An In atom (bonded to 5 O; to 6 O without the defect; 2.40 Å from the defect) at an O vacancy (charge +2; the missing O was bonded to 2 In, 1 Ga and 1 Zn; nearest metals Zn at 2.3 Å, Ga at 2.3 Å, In at 2.4 Å, In at 2.4 Å and Zn at 3.7 Å) in non-crystalline InGaZnO4 formed by cooling at 3 kelvin per picosecond was studied in r²SCAN (remark: such values missed their lab check, which had only other elements; a learned potential made the glass), where its quadrupole coupling C_Q of ¹¹⁵In equals -170 MHz and its field-gradient asymmetry η equals 0.55. In_S defect in a free-standing 1T-SnS2 monolayer was studied in rev-vdW-DF2 (remark: the same atoms are lower as another defect; not checked against measurements), where its formation energy when neutral (from solid In and α-S) equals 1.55 eV. Within PW6B95-D3(BJ)//ωB97X-D3(BJ), the product adduct in the gas-phase ligand-exchange reaction of MoO2Br2 with GeH4 to give MoH(O)2Br and GeH3Br (S = 0) (remark: not checked against measurements) is found to have an enthalpy at 298 K relative to the separated reactants of 42.4 kJ/mol. Within r2SCAN ΔSCF, an O atom (neighbours Ga at 1.85 Å (which has 4 O), Ga at 1.90 Å (5 O), In at 2.12 Å (6 O); 3.77 Å from the defect) at an O vacancy (charge +2; the missing O was bonded to 2 Ga and 1 Zn; nearest metals Zn at 2.0 Å, Ga at 2.4 Å, Ga at 3.0 Å, Zn at 3.5 Å and In at 3.6 Å) in amorphous InGaZnO_x (In/Ga/Zn molar ratio 1/4/1) (remark: not checked against measurements; a learned potential made the glass; without the cell's charged background, about 0.2 eV higher per unit of positive charge) is found to have a core-level O 1s binding-energy shift (relative to its element's mean in the defect-free film) of -0.47 eV.